Computed values

monoclinic potassium bismuth chloride K3BiCl6 (space group P21/c) / r²SCAN / r2SCAN gap without the coupling 4.61 eV
orthorhombic C7H11LaN10O6 (space group I212121) / r²SCAN / r2SCAN gap without the coupling 3.87 eV
CaC2O4·3H2O (space group P-1) / r²SCAN / r2SCAN gap without the coupling 4.12 eV
monoclinic C4H8N2O (space group P21/c) / r²SCAN / r2SCAN gap without the coupling 5.25 eV